WC predicts that MgGeTi2O6 (R3, no. 146) (remark: doubtful: it includes the strain energy of another functional's geometry) has an energy of mixing from MgTiO3 and GeTiO3 in the R-3 structure of 67.20 meV/atom.